DFT (r2SCAN) gives Pt2Ru2GeSi3 (#6) (+3% biaxial strain in the (001) plane) a V/N of 15.0 Å^3/atom.